DFT results

crystal	space group	theory	result
Y-Ti-Pt-In compound Y₂TiPt₂In₃	Amm2, no. 38	r²SCAN	plasma frequency ωp 3.59 eV; rms Fermi velocity ⟨v_F²⟩^(1/2) 4.55 ×10⁵ m/s; interconnect figure of merit ρλ 18.5 ×10⁻¹⁶ Ω m²; ωp,min 2.53 eV; maximum Drude plasma frequency 4.91 eV; resistivity × MFP along the best axis 11.1 ×10⁻¹⁶ Ω m²
Rh₃Sb₂Te₂	P2₁/c, no. 14	r²SCAN	plasma frequency ωp 2.34 eV; rms Fermi velocity ⟨v_F²⟩^(1/2) 3.33 ×10⁵ m/s; interconnect figure of merit ρλ 32.4 ×10⁻¹⁶ Ω m²; ωp,min 1.78 eV; maximum Drude plasma frequency 2.79 eV; resistivity × MFP along the best axis 23.0 ×10⁻¹⁶ Ω m²
NbTeSe	R3m, no. 160	r²SCAN+rVV10	plasma frequency ωp 1.60 eV; rms Fermi velocity ⟨v_F²⟩^(1/2) 2.40 ×10⁵ m/s; interconnect figure of merit ρλ 51.1 ×10⁻¹⁶ Ω m²; ωp,min 0.37 eV; maximum Drude plasma frequency 1.94 eV; resistivity × MFP along the best axis 35.0 ×10⁻¹⁶ Ω m²
Sc₂Na₂Sb₂O	I4/mmm, no. 139	r²SCAN	plasma frequency ωp 0.71 eV; rms Fermi velocity ⟨v_F²⟩^(1/2) 3.11 ×10⁵ m/s; interconnect figure of merit ρλ 322 ×10⁻¹⁶ Ω m²; ωp,min 0.67 eV; maximum Drude plasma frequency 0.78 eV; resistivity × MFP along the best axis 288 ×10⁻¹⁶ Ω m²
SrCu₉Ge₄ (strontium copper germanide)	I4/mcm, no. 140	r²SCAN	plasma frequency ωp 3.31 eV; rms Fermi velocity ⟨v_F²⟩^(1/2) 5.87 ×10⁵ m/s; interconnect figure of merit ρλ 27.9 ×10⁻¹⁶ Ω m²; ωp,min 3.08 eV; maximum Drude plasma frequency 3.42 eV; resistivity × MFP along the best axis 25.1 ×10⁻¹⁶ Ω m²
Tm-Be compound TmBe₁₃	Fm3̄c, no. 226	r²SCAN	plasma frequency ωp 4.26 eV; rms Fermi velocity ⟨v_F²⟩^(1/2) 6.11 ×10⁵ m/s; interconnect figure of merit ρλ 17.5 ×10⁻¹⁶ Ω m²
BiY₄Sb₂As	P2/m, no. 10	r²SCAN+rVV10	plasma frequency ωp 1.90 eV; rms Fermi velocity ⟨v_F²⟩^(1/2) 6.06 ×10⁵ m/s; interconnect figure of merit ρλ 85.3 ×10⁻¹⁶ Ω m²; ωp,min 1.78 eV; maximum Drude plasma frequency 2.10 eV; resistivity × MFP along the best axis 71.7 ×10⁻¹⁶ Ω m²
SrPd₆Sb₄ (strontium palladium antimonide)	P6̄m2, no. 187	r²SCAN	plasma frequency ωp 3.93 eV; rms Fermi velocity ⟨v_F²⟩^(1/2) 5.45 ×10⁵ m/s; interconnect figure of merit ρλ 18.1 ×10⁻¹⁶ Ω m²; ωp,min 3.64 eV; maximum Drude plasma frequency 4.44 eV; resistivity × MFP along the best axis 14.1 ×10⁻¹⁶ Ω m²
Ta₂VTe₆ (tantalum vanadium telluride)	C2/m, no. 12	r²SCAN+rVV10	plasma frequency ωp 1.79 eV; rms Fermi velocity ⟨v_F²⟩^(1/2) 3.64 ×10⁵ m/s; interconnect figure of merit ρλ 60.6 ×10⁻¹⁶ Ω m²; ωp,min 0.60 eV; maximum Drude plasma frequency 2.67 eV; resistivity × MFP along the best axis 28.4 ×10⁻¹⁶ Ω m²
Ca-Cu-Au compound Ca₆CuAu₃	P2₁/m, no. 11	r²SCAN	plasma frequency ωp 2.56 eV; rms Fermi velocity ⟨v_F²⟩^(1/2) 3.21 ×10⁵ m/s; interconnect figure of merit ρλ 26.2 ×10⁻¹⁶ Ω m²; ωp,min 2.34 eV; maximum Drude plasma frequency 2.86 eV; resistivity × MFP along the best axis 20.7 ×10⁻¹⁶ Ω m²
Sr-In-Sn compound Sr₃In₃Sn₈	Immm, no. 71	r²SCAN	plasma frequency ωp 4.05 eV; rms Fermi velocity ⟨v_F²⟩^(1/2) 6.52 ×10⁵ m/s; interconnect figure of merit ρλ 21.7 ×10⁻¹⁶ Ω m²; ωp,min 3.29 eV; maximum Drude plasma frequency 5.15 eV; resistivity × MFP along the best axis 14.4 ×10⁻¹⁶ Ω m²
La7Rh4Pt	Cm	r²SCAN	plasma frequency ωp 2.63 eV; rms Fermi velocity ⟨v_F²⟩^(1/2) 3.36 ×10⁵ m/s; interconnect figure of merit ρλ 25.8 ×10⁻¹⁶ Ω m²; ωp,min 2.46 eV; maximum Drude plasma frequency 2.87 eV; resistivity × MFP along the best axis 21.8 ×10⁻¹⁶ Ω m²
Sr₃LaMn₄O₁₂ (strontium lanthanum manganese oxide)	Pmm2, no. 25	r²SCAN+U	plasma frequency ωp 3.01 eV; rms Fermi velocity ⟨v_F²⟩^(1/2) 6.36 ×10⁵ m/s; interconnect figure of merit ρλ 35.7 ×10⁻¹⁶ Ω m²; ωp,min 0.67 eV; maximum Drude plasma frequency 3.67 eV; resistivity × MFP along the best axis 24.2 ×10⁻¹⁶ Ω m²
Y-Mg-Au-Al compound Y₃Mg₃Au₂Al	P6̄2m, no. 189	r²SCAN	plasma frequency ωp 3.81 eV; rms Fermi velocity ⟨v_F²⟩^(1/2) 4.27 ×10⁵ m/s; interconnect figure of merit ρλ 16.1 ×10⁻¹⁶ Ω m²; ωp,min 2.96 eV; maximum Drude plasma frequency 5.10 eV; resistivity × MFP along the best axis 10.2 ×10⁻¹⁶ Ω m²
TaGe₂ (tantalum germanide)	P4/nmm, no. 129	r²SCAN	plasma frequency ωp 4.28 eV; rms Fermi velocity ⟨v_F²⟩^(1/2) 5.94 ×10⁵ m/s; interconnect figure of merit ρλ 16.6 ×10⁻¹⁶ Ω m²; ωp,min 2.37 eV; maximum Drude plasma frequency 4.96 eV; resistivity × MFP along the best axis 12.2 ×10⁻¹⁶ Ω m²
Sr-Mg compound SrMg₃	Fm3̄m, no. 225	r²SCAN	plasma frequency ωp 4.59 eV; rms Fermi velocity ⟨v_F²⟩^(1/2) 6.51 ×10⁵ m/s; interconnect figure of merit ρλ 16.6 ×10⁻¹⁶ Ω m²
Zr3RuRh2	P4/mmm	r²SCAN	plasma frequency ωp 5.42 eV; rms Fermi velocity ⟨v_F²⟩^(1/2) 5.05 ×10⁵ m/s; interconnect figure of merit ρλ 8.94 ×10⁻¹⁶ Ω m²; ωp,min 5.40 eV; maximum Drude plasma frequency 5.45 eV; resistivity × MFP along the best axis 8.80 ×10⁻¹⁶ Ω m²
Y₂Rh₃IrSi₄ (yttrium rhodium iridium silicide)	P4̄m2, no. 115	r²SCAN	plasma frequency ωp 4.27 eV; rms Fermi velocity ⟨v_F²⟩^(1/2) 4.68 ×10⁵ m/s; interconnect figure of merit ρλ 13.5 ×10⁻¹⁶ Ω m²; ωp,min 2.84 eV; maximum Drude plasma frequency 4.83 eV; resistivity × MFP along the best axis 11.0 ×10⁻¹⁶ Ω m²
ScTa₂NbC₄ (scandium tantalum niobium carbide)	P2/m, no. 10	r²SCAN	plasma frequency ωp 5.43 eV; rms Fermi velocity ⟨v_F²⟩^(1/2) 6.74 ×10⁵ m/s; interconnect figure of merit ρλ 11.8 ×10⁻¹⁶ Ω m²; ωp,min 5.10 eV; maximum Drude plasma frequency 5.76 eV; resistivity × MFP along the best axis 10.6 ×10⁻¹⁶ Ω m²
NbFeB₃ (niobium iron boride)	Cmcm, no. 63	r²SCAN	plasma frequency ωp 3.19 eV; rms Fermi velocity ⟨v_F²⟩^(1/2) 3.33 ×10⁵ m/s; interconnect figure of merit ρλ 17.4 ×10⁻¹⁶ Ω m²; ωp,min 2.68 eV; maximum Drude plasma frequency 3.86 eV; resistivity × MFP along the best axis 12.4 ×10⁻¹⁶ Ω m²
Sc6MgTe2	P-62m	r²SCAN	plasma frequency ωp 2.23 eV; rms Fermi velocity ⟨v_F²⟩^(1/2) 2.37 ×10⁵ m/s; interconnect figure of merit ρλ 25.0 ×10⁻¹⁶ Ω m²; ωp,min 1.48 eV; maximum Drude plasma frequency 3.25 eV; resistivity × MFP along the best axis 12.4 ×10⁻¹⁶ Ω m²
VFeNiRh	Pmmm	r²SCAN	plasma frequency ωp 4.07 eV; rms Fermi velocity ⟨v_F²⟩^(1/2) 4.24 ×10⁵ m/s; interconnect figure of merit ρλ 13.7 ×10⁻¹⁶ Ω m²; ωp,min 4.02 eV; maximum Drude plasma frequency 4.15 eV; resistivity × MFP along the best axis 13.2 ×10⁻¹⁶ Ω m²
ScCoGe₃ (scandium cobalt germanide)	Cmmm, no. 65	r²SCAN	plasma frequency ωp 3.73 eV; rms Fermi velocity ⟨v_F²⟩^(1/2) 4.12 ×10⁵ m/s; interconnect figure of merit ρλ 15.9 ×10⁻¹⁶ Ω m²; ωp,min 2.67 eV; maximum Drude plasma frequency 4.18 eV; resistivity × MFP along the best axis 12.7 ×10⁻¹⁶ Ω m²
Zr-Ni-Al compound Zr₂Ni₆Al	P3̄m1, no. 164	r²SCAN	plasma frequency ωp 3.43 eV; rms Fermi velocity ⟨v_F²⟩^(1/2) 3.47 ×10⁵ m/s; interconnect figure of merit ρλ 15.6 ×10⁻¹⁶ Ω m²; ωp,min 3.18 eV; maximum Drude plasma frequency 3.89 eV; resistivity × MFP along the best axis 13.4 ×10⁻¹⁶ Ω m²
Pd-Au-Sn compound Pd₃AuSn	C2/c, no. 15	r²SCAN	plasma frequency ωp 5.82 eV; rms Fermi velocity ⟨v_F²⟩^(1/2) 7.54 ×10⁵ m/s; interconnect figure of merit ρλ 11.5 ×10⁻¹⁶ Ω m²; ωp,min 5.20 eV; maximum Drude plasma frequency 6.51 eV; resistivity × MFP along the best axis 9.65 ×10⁻¹⁶ Ω m²
Fe₃IrSi₄ (iron iridium silicide)	R3, no. 146	r²SCAN	plasma frequency ωp 1.76 eV; rms Fermi velocity ⟨v_F²⟩^(1/2) 1.66 ×10⁵ m/s; interconnect figure of merit ρλ 29.5 ×10⁻¹⁶ Ω m²; ωp,min 1.71 eV; maximum Drude plasma frequency 1.79 eV; resistivity × MFP along the best axis 29.3 ×10⁻¹⁶ Ω m²
La₆SiSb₂Te₃	C2/m, no. 12	r²SCAN+rVV10	plasma frequency ωp 3.21 eV; rms Fermi velocity ⟨v_F²⟩^(1/2) 6.08 ×10⁵ m/s; interconnect figure of merit ρλ 29.7 ×10⁻¹⁶ Ω m²; ωp,min 3.09 eV; maximum Drude plasma frequency 3.35 eV; resistivity × MFP along the best axis 27.6 ×10⁻¹⁶ Ω m²
Hf-Zr compound Hf₂Zr	Cmcm, no. 63	r²SCAN	plasma frequency ωp 3.82 eV; rms Fermi velocity ⟨v_F²⟩^(1/2) 4.54 ×10⁵ m/s; interconnect figure of merit ρλ 16.1 ×10⁻¹⁶ Ω m²; ωp,min 3.12 eV; maximum Drude plasma frequency 4.33 eV; resistivity × MFP along the best axis 11.7 ×10⁻¹⁶ Ω m²
Sr-Ni-Zn compound SrNi₂Zn₂	I4/mmm, no. 139	r²SCAN	plasma frequency ωp 4.17 eV; rms Fermi velocity ⟨v_F²⟩^(1/2) 4.85 ×10⁵ m/s; interconnect figure of merit ρλ 15.2 ×10⁻¹⁶ Ω m²; ωp,min 3.61 eV; maximum Drude plasma frequency 4.43 eV; resistivity × MFP along the best axis 14.2 ×10⁻¹⁶ Ω m²
MgHfB₄ (magnesium hafnium boride)	P6/mmm, no. 191	r²SCAN	plasma frequency ωp 4.93 eV; rms Fermi velocity ⟨v_F²⟩^(1/2) 9.12 ×10⁵ m/s; interconnect figure of merit ρλ 18.7 ×10⁻¹⁶ Ω m²; ωp,min 4.65 eV; maximum Drude plasma frequency 5.46 eV; resistivity × MFP along the best axis 15.2 ×10⁻¹⁶ Ω m²
V-Fe-Co compound V₂Fe₂Co	Cmcm, no. 63	r²SCAN	plasma frequency ωp 3.73 eV; rms Fermi velocity ⟨v_F²⟩^(1/2) 2.69 ×10⁵ m/s; interconnect figure of merit ρλ 10.3 ×10⁻¹⁶ Ω m²; ωp,min 3.16 eV; maximum Drude plasma frequency 4.18 eV; resistivity × MFP along the best axis 8.33 ×10⁻¹⁶ Ω m²
Y-Pd-Pt compound YPd₄Pt	C2/m, no. 12	r²SCAN	plasma frequency ωp 4.43 eV; rms Fermi velocity ⟨v_F²⟩^(1/2) 5.63 ×10⁵ m/s; interconnect figure of merit ρλ 15.3 ×10⁻¹⁶ Ω m²; ωp,min 3.78 eV; maximum Drude plasma frequency 4.89 eV; resistivity × MFP along the best axis 13.0 ×10⁻¹⁶ Ω m²